Simulation summary

We ran r2SCAN-L on FeIr₂Al₄ (I4/mmm) and found that its density of states within about 0.2 eV of the Fermi energy is 0.273 states/eV per atom.

When HfNbSnS₆ (Cm) is calculated with r2SCAN+D3(BJ), the ΔEf is -1.18 eV/atom.

We ran HSE06+D3(BJ) on TiWS₂Se₂ (P-3m1) (+1% (0001) biaxial strain) and found that its density of states within about 0.4 eV of the Fermi energy is 0.158 states/eV per atom, its E(ε) − E(0) is 2.921 meV atom⁻¹ and its avg. in-plane stress (+ = tension) is 2.492 GPa.

We ran HSE06@PBE on a 2D sheet of SnS₂ (tin(IV) sulfide) and found that its CBM depth below vacuum is 4.93 eV.

When AgCdInSe₃ (P1) (Cm chemical order, 71% hetero-pairs) is calculated with SevenNet-l3i5+D3(BJ) (machine-learned potential), the mean atomic volume is 28.1 A^3/atom.

We ran PET-OMAD-S (machine-learned potential) on Hf₅Pd (Cmmm) (ε_[100] = +1%, uniaxial) and found that its E(ε) − E(0) is 0.647 meV atom⁻¹ and its uniaxial stress (tension positive) is 1.058 GPa.

When LiHfRhSn (F-43m) is calculated with r²SCAN, the CBM effective mass is 2.20 m0.

We ran r²SCAN on Pb4SnSe3Te2 (R3m) (+0.75% biaxial strain in the (11-20) plane) and found that its mean atomic volume is 31.5 A^3/atom.

When PtAuSe₂ (P2/m) is calculated with MACE-MPA-0 (machine-learned potential), the bulk modulus B0 is 65 GPa.

We ran BEEF-vdW on Sn₂ZrS₄Te₂ (P-3m1) (ε_[11-20] = -0.75%, uniaxial) and found that its density of states within about 0.2 eV of the Fermi energy is 0.297 states/eV per atom.

When BaPtCdGa₂ (I-4m2) (ε_[110] = -2.25%, uniaxial) is calculated with HSE, the density of states within about 0.2 eV of the Fermi energy is 0.525 states/eV per atom.

We ran GGA-PBEsol on LaTiO₃ (lanthanum titanium trioxide) (Imma) and found that its density of states within about 0.2 eV of the Fermi energy is 0.458 states/eV per atom, its Hill-averaged shear modulus GH is 51.56 GPa, its modulus of elasticity (Hill average) is 142.1 GPa, its ν (Hill average) is 0.378, its speed of sound (longitudinal, polycrystalline) is 6.349 km s⁻¹ and its polycrystalline shear wave velocity is 2.815 km s⁻¹.

We ran optB88-vdW on InBAsSb (P4/mmm) and found that its density of states within about 0.2 eV of the Fermi energy is 0.530 states/eV per atom and its mean magnitude of the group velocity on the Fermi surface is 9.063 10⁵ m/s.

We ran HSE on Ca₃Zn₃Hg (Imm2) and found that its density of states within about 0.2 eV of the Fermi energy is 0.585 states/eV per atom.

When Ca₂Si₃O₈ (C2/m) (using the Ca₂Ge₃O₈ cell parameters) is calculated with TM, the theoretical VBM–CBM gap is 3.72 eV.

We ran GGA-PBEsol on BaTaO3 (P63/mmc) and found that its ΔEf is -2.97 eV/atom.

When HfAl₃C₂N₂ (C2/m) (using the HfMo₃C₂N₂ cell parameters) is calculated with HSE, the density of states within about 0.2 eV of the Fermi energy is 0.156 states/eV per atom.

We ran BEEF-vdW on In₂Hf₃N₄ (P-3m1) and found that its density of states within about 0.2 eV of the Fermi energy is 0.210 states/eV per atom.

When TiSi (titanium monosilicide) (P2₁3) is calculated with r2SCAN+rVV10, the theoretical VBM–CBM gap is 0.00 eV. In experiments on TiSi (Pnma), the band gap is 0 eV (metallic, no gap).

We ran GGA-PBEsol on Li3MgRh4Zn4 (Cm) and found that its bulk modulus B0 is 113 GPa.

When Ti2FePtCo2Al2 (P-4m2) is calculated with SevenNet-l3i5 (machine-learned potential), the lowest zone-center optical phonon frequency (negative if imaginary) is 79.13 cm-1.

When spinel-type dilithium molybdate is calculated with GGA-PBEsol, the ΔEf is -2.20 eV/atom. As measured, Li2MoO4 (R-3) has a formation enthalpy of -363.36 kcal/mol, or -2.251 eV/atom (298 K).

When In₂SSe₂ (R3m) is calculated with r2SCAN+rVV10 (remark: doubtful: it includes the strain energy of another functional's geometry), the ΔEf is -0.69 eV/atom.

We ran GGA-PBEsol on Ga₂AlB₂N₅ (R3m) and found that its mean atomic volume is 9.0 A^3/atom.